Calculated properties

At the scalar-relativistic Hartree-Fock level, the isolated neutral Ca–Lu diatomic system (lowest-energy state found, with respect to the isolated atoms) (remark: not checked against measurements) shows an interaction energy (1.3 Å apart) of 48.26 eV, an interaction energy (1.4 Å apart) of 34.54 eV, an interaction energy (1.5 Å apart) of 25.03 eV, an interaction energy (1.6 Å apart) of 18.16 eV, an interaction energy (1.8 Å apart) of 9.870 eV and an interaction energy (2 Å apart) of 5.611 eV.

According to scalar-relativistic MP2, the isolated neutral F–Nb diatomic system (lowest-energy state found, with respect to the isolated atoms) (remark: not checked against measurements; less sure, as one determinant describes the pair poorly) has an interaction energy (1.6 Å apart) of -4.580 eV.

According to scalar-relativistic Hartree-Fock, the isolated neutral Ti–I diatomic system (lowest-energy state found, with respect to the isolated atoms) (remark: not checked against measurements) has an interaction energy (1.2 Å apart) of 85.55 eV, an interaction energy (1.3 Å apart) of 59.43 eV, an interaction energy (1.4 Å apart) of 41.91 eV, an interaction energy (1.5 Å apart) of 29.13 eV, an interaction energy (1.6 Å apart) of 20.08 eV and an interaction energy (1.8 Å apart) of 8.748 eV.

According to scalar-relativistic MP2, the isolated neutral Mg–Sb diatomic system (lowest-energy state found, with respect to the isolated atoms) (remark: not checked against measurements) has an interaction energy (1.2 Å apart) of 46.43 eV, an interaction energy (1.3 Å apart) of 32.16 eV, an interaction energy (1.4 Å apart) of 22.76 eV, an interaction energy (1.5 Å apart) of 16.35 eV, an interaction energy (1.6 Å apart) of 11.68 eV and an interaction energy (1.8 Å apart) of 5.707 eV.